Calculated properties

r²SCAN gives Hg8Cd7PdO16 (130) in #12 a surface energy of 0.5 J/m2.
r²SCAN gives CeMoN2 (012) in #62 a surface energy of 1.7 J/m2.